Calculated properties

V₅RuGe₂ (P4̄m2, No. 115) by GGA-PBEsol => stiffness matrix element C33 442.1 GPa, stiffness matrix element C44 109.9 GPa, polycrystalline Poisson's ratio ν (Hill average) 0.265, polycrystalline longitudinal sound velocity 6.924 km/s, shear sound speed (polycrystalline) 3.915 km/s, Debye temperature from elastic constants 552.0 K
IrCo₂NiSi₄ (Pmmm, No. 47) by revTPSS => DOS within ~0.2 eV of E_F 0.500 states/eV per atom
TaNb2MoCo8 (P3m1) by AM05 => calculated E_g 0.00 eV
dipotassium ferrate (K₂FeO₄) (Cmcm, No. 63) by GGA-PBEsol => crystallographic density D_x 2.679 g/cc, average nearest-neighbor distance ⟨d_NN⟩ 1.954 Å, a-axis length 6.043 Å, b lattice parameter 10.07 Å, lattice parameter c 8.070 Å, first-shell ⟨d⟩ at the K site 2.709 Å; vs experimental value: K2FeO4 (Pnma): density 2.829 g/cm³
PbHg₂S₃ (Cc, No. 9) by r²SCAN => volume per atom 27.6 Å3/atom
Li₈Ga (I4/mmm, No. 139) by HSE => calculated E_g 0.00 eV
PNO₂F₆ (C2/m, No. 12), pressure: 0.5 GPa by DD-PBE0 => calculated E_g (direct) 9.872 eV
ScTeCl (Pmmn, No. 59) by optPBE-vdW (remark: without LO-TO splitting) => highest phonon wavenumber at q = 0 (without LO–TO splitting) 283 1/cm
ordered ZnS₀.₂Te₀.₈ (R3̄m, No. 166) by GGA-PBEsol (remark: doubtful) => DOS within ~0.2 eV of E_F 0.363 states/eV per atom
KLuFeCl6 (P312) by r²SCAN => magnetization M 0.44 Bohr magnetons per atom
LaPdAs (P6̄m2, No. 187) by PET-MAD-S 1.6 (machine-learned potential) (remark: without LO-TO splitting) => highest phonon wavenumber at q = 0 (without LO–TO splitting) 203 1/cm
lanthanum carbide (LaC₂) (C2/m, No. 12), using the YC₂ cell parameters by HSE => DOS within ~0.2 eV of E_F 0.098 states/eV per atom
W₂Co₃Cu (R3̄m, No. 166) by GGA-PBEsol => DOS within ~0.2 eV of E_F 1.304 states/eV per atom, spin polarisation of the electronic states near the Fermi level -12.57 %, G_Hill 142.4 GPa, Young's modulus E in the Hill approximation 367.9 GPa, stiffness matrix element C11 508.6 GPa, stiffness matrix element C12 201.5 GPa
Ru₄IrPtNi₂Al₈ (Fmm2, No. 42) by LDA => DOS within ~0.4 eV of E_F 0.298 states/eV per atom
K₂SrPbI₆ (Fm3̄m, No. 225) by PET-OMAD-S (machine-learned potential) => volume per atom 49.6 Å3/atom
Cs₂MgPb (Cmcm, No. 63) by GGA-PBEsol (remark: without LO-TO splitting) => highest phonon wavenumber at q = 0 (without LO–TO splitting) 274 1/cm
GeSi₅ (P2/c, No. 13), (001) biaxial strain, ε = +2% by HSE => longest Ge–neighbour distance in the first coordination sphere 2.421 Å, ε_⊥ (normal to the (001) plane) -1.474 %
Hf₃FeIr₂ (P4/mmm, No. 123), (001) biaxial strain, ε = -1.2% by LDA (remark: doubtful) => magnetization M 0.14 Bohr magnetons per atom
CuInOTe (P4/nmm, No. 129) by GGA-PBEsol (remark: without LO-TO splitting) => highest phonon wavenumber at q = 0 (without LO–TO splitting) 514 1/cm
Ga2AsSb (P3m1) by HSE => calculated E_g 0.00 eV; vs experimental value: GaAs0.5Sb0.5 (alloy, F-43m): band gap 0.81 eV
dimanganese nitride (Mn₂N) (P3̄1m, No. 162), collinear up-up-down state by r²SCAN (remark: doubtful) => volume per atom 10.7 Å3/atom
Mg₂Ge₂P₃As (Amm2, No. 38), P1 site ordering, fraction of unlike pairs = 50% by PET-MAD-S 1.6 (machine-learned potential) => volume per atom 23.3 Å3/atom
Mn₃FeHg₂Al₂ (Fmmm, No. 69) by LDA (VWN) => magnetization M 1.28 Bohr magnetons per atom
WO3 (P-421m), +4.5% shear strain between [110] and [001] by r²SCAN => energy relative to the unstrained structure 5.598 meV/atom, shear stress 2.838 GPa